Calculated properties

zirconium tantalum telluride (Zr₂TaTe₆) in No. 12, +4.5% [100]/[010] shear strain | HSE06+D3(BJ) | computed Eg: 0.00 eV
potassium lithium chromium oxide (KLiCrO₄) in No. 82, (001) in-plane biaxial strain of +2% | HSE03 | computed Eg: 4.29 eV
Ba₂OSe in No. 129 | HSEsol | computed Eg: 3.00 eV
Ca₂Zn₄S₅Te in No. 143 | evGW0@r2SCAN | computed Eg: 3.55 eV
CdZnSeTe in No. 160 | PBEsol0 | computed Eg: 1.43 eV
C₁₈H₁₀Cl₂Sb₂O₄ in No. 14 | TASK | computed Eg: 0.00 eV
YHCl₂ in No. 194 | DD-RSH-CAM | computed Eg: 6.61 eV
barium zinc oxide (BaZn₂O₃) in No. 71, same cell size and shape as SrZn₂O₃ | DD-RSH-CAM | computed Eg: 4.58 eV
RbCuInF6 in P312 | HSEsol | computed Eg: 0.00 eV
zirconium molybdenum tungsten oxide (ZrMoWO₈) in No. 8, +1.5% [010] uniaxial strain | DFT-LDA | computed Eg: 2.73 eV
Pd-Cu-Al compound Pd₆CuAl₂ in No. 69 | HSE | computed Eg: 0.00 eV
cesium cadmium zinc arsenide (CsCdZn₃As₃) in No. 25 | HSE | computed Eg: 0.69 eV
ordered Ba₀.₇₅Sr₀.₂₅Mg in No. 123 | HSE12s | computed Eg: 0.00 eV
Ta-Rh-Fe compound Ta₄RhFe₃ in No. 123 | HSE | computed Eg: 0.00 eV
CdAsI in P21/m, +3% biaxial strain in the (001) plane | HSE06+D3(BJ) | computed Eg: 0.00 eV
Bi₂S₂Se in No. 166 | HSE06+D3(BJ) | computed Eg: 1.36 eV